With r2SCAN, we obtain for Fe2 Li10 N7 (P1) a density of 2.50 g cm⁻³, a signed distance to the hull of all other phases (positive above) of 62 meV/atom and an energy of cohesion of 3.53 eV/atom. With PBE, we obtain for Y5Re2O12 (C2/m) a density of 6.63 g cm⁻³, a signed distance to the hull of all other phases (positive above) of -23 meV/atom and an energy of cohesion of 6.82 eV/atom. With r2SCAN+U, we obtain for Gd2Mo2O7 (I41/a) a density of 7.35 g cm⁻³ and a signed distance to the hull of all other phases (positive above) of -30 meV/atom. Calculations on Mg2 N5 S2 Sm3 (P4/nmm) with r2SCAN+rVV10 yield a density of 5.15 g cm⁻³ and a signed distance to the hull of all other phases (positive above) of 48 meV/atom. Calculations on NaCo3O6 (Cmcm) with r2SCAN yield a density of 4.36 g cm⁻³, a signed distance to the hull of all other phases (positive above) of 4 meV/atom, an energy of cohesion of 4.58 eV/atom and a N(EF) of 0.06 per eV per atom. With r2SCAN, we obtain for Ti6InPb (P4/mmm) a density of 6.83 g cm⁻³, an energy of cohesion of 4.32 eV/atom and a N(EF) of 0.67 per eV per atom. Calculations on As4 H4 N2 S4 (C2) with r2SCAN+D4 yield a density of 2.92 g cm⁻³ and a signed distance to the hull of all other phases (positive above) of 103 meV/atom. Calculations on Ag4 O9 Y4 (Pm) with r2SCAN yield a density of 5.86 g cm⁻³, a signed distance to the hull of all other phases (positive above) of 55 meV/atom and an energy of cohesion of 5.44 eV/atom. With r2SCAN, we obtain for NaTa3N5 (Cmcm) a density of 9.98 g cm⁻³, a signed distance to the hull of all other phases (positive above) of 42 meV/atom, an energy of cohesion of 6.60 eV/atom and a N(EF) of 0.258 per eV per atom. With r2SCAN+rVV10, we obtain for Cs2 O3 Sn2 (R-3m) a density of 5.16 g cm⁻³, a signed distance to the hull of all other phases (positive above) of 16 meV/atom and an energy of cohesion of 4.05 eV/atom. Experimentally, Cs2 O3 Sn2 (orthorhombic, Pnma) has a density of 4.84 g/cm³. Calculations on B1 Os1 W2 (Pnma) with r2SCAN yield a density of 18.33 g cm⁻³, a signed distance to the hull of all other phases (positive above) of 101 meV/atom, an energy of cohesion of 7.67 eV/atom and a N(EF) of 0.53 per eV per atom. Calculations on Pd2 Zn1 (Pnma) with r2SCAN yield a density of 10.75 g cm⁻³, a signed distance to the hull of all other phases (positive above) of -25 meV/atom, an energy of cohesion of 3.70 eV/atom and a N(EF) of 0.23 per eV per atom. Calculations on Fe1 Sc2 Zn1 (P4/mmm) with r2SCAN yield a density of 4.95 g cm⁻³, a signed distance to the hull of all other phases (positive above) of 97 meV/atom, an energy of cohesion of 3.72 eV/atom and a N(EF) of 0.92 per eV per atom. With r2SCAN+rVV10, we obtain for Cl6 Os1 Tl2 (I4/mmm) a density of 5.93 g cm⁻³, a signed distance to the hull of all other phases (positive above) of -70 meV/atom and an energy of cohesion of 3.36 eV/atom. With r2SCAN+rVV10, we obtain for Bi1 Rh1 Th1 (F-43m) a density of 11.67 g cm⁻³, a signed distance to the hull of all other phases (positive above) of -198 meV/atom and an energy of cohesion of 5.87 eV/atom. With r2SCAN, we obtain for Li1 N1 Sn1 (R3m) a density of 5.03 g cm⁻³, a signed distance to the hull of all other phases (positive above) of 59 meV/atom and an energy of cohesion of 3.44 eV/atom. Calculations on B4 Ir9 Sn5 (P-62m) with PBE yield a density of 13.80 g cm⁻³, a signed distance to the hull of all other phases (positive above) of 25 meV/atom, an energy of cohesion of 6.17 eV/atom and a N(EF) of 0.19 per eV per atom. With r2SCAN, we obtain for shandite Co3InSnS2 a density of 7.32 g cm⁻³ and an energy of cohesion of 4.01 eV/atom. With r2SCAN, we obtain for KCu5S4 (Amm2) (no spin) a density of 4.49 g cm⁻³, an energy of cohesion of 3.63 eV/atom and a N(EF) of 0.578 per eV per atom. With r2SCAN, we obtain for B2 Fe1 Mo1 Tc1 (Cmmm) a density of 8.74 g cm⁻³, a signed distance to the hull of all other phases (positive above) of -4 meV/atom, an energy of cohesion of 6.19 eV/atom and a N(EF) of 0.38 per eV per atom. With r2SCAN+rVV10, we obtain for Ag1 Cs2 K1 O2 (Pnnm) a density of 4.89 g cm⁻³, a signed distance to the hull of all other phases (positive above) of 48 meV/atom and an energy of cohesion of 2.94 eV/atom. With r2SCAN+D4, we obtain for SiH2F2·H2O (Cc) a density of 1.77 g cm⁻³ and a signed distance to the hull of all other phases (positive above) of 197 meV/atom. Calculations on Fe3VO6 (R3) with r2SCAN+U yield a density of 5.15 g cm⁻³ and a signed distance to the hull of all other phases (positive above) of 8 meV/atom. With PBE, we obtain for HoTaOs2 (Fm-3m) a density of 17.20 g cm⁻³ and a N(EF) of 0.13 per eV per atom.